Computed values

gaseous NbCl4(OSiMe3) (name: tetrachloro(trimethylsiloxo)niobium) was studied in binary-encounter-Bethe (BEB) theory on Hartree-Fock orbitals with an ωB97M-V threshold (remark: not checked against measurements), where its σ_max (total electron-impact ionization) equals 27.6 Å² and its electron energy at the ionization cross section maximum equals 75 eV.